DFT results

According to DFT-r2SCAN, copper diffusion via vacancies in Re [P6_3/mmc, #194] (on Re's site, paired with a vacancy of Re) (remark: this method missed its lab check on differences between solutes) has an activation energy for diffusion including vacancy formation, thermal equilibrium vacancies of 4.92 eV and an activation energy of diffusion at a fixed vacancy concentration of 1.67 eV.